ordered Mg0.5Cd0.5S [P-4m2, no. 115], (1 0 0)-oriented surface, 6.1 Å thick film by PBEsol -> E_vac − E_CBM 3.74 eV
LiAlSe2 (lithium aluminum selenide) [Pna2_1, no. 33], (0 1 0)-oriented surface, 8.3 Å thick film by HSE06 -> E_vac − E_CBM 2.93 eV
CaPtH4, (001) film, about 10 Å thick (on the ordered crystal's own axes), with F for the outermost H by TM -> E_vac − E_CBM 3.12 eV
ordered Cd0.2Hg0.8Se0.2Te0.8 [Imm2, no. 44], (1 0 0)-oriented surface, 9.1 Å thick film by HISS -> E_vac − E_CBM 4.23 eV